{"formula": "HfTiCu", "sg": "P4/nmm", "xc": "PET-MAD-S 1.6 (machine-learned potential)", "polycrystalline shear modulus in the Voigt-Reuss-Hill approximation [GPa]": 57.33, "isotropic Young's modulus in the Voigt–Reuss–Hill (VRH) scheme [GPa]": 147.2, "C11 [GPa]": 176.5, "C12 [GPa]": 69.75, "C13 [GPa]": 91.49, "C33 [GPa]": 161.1}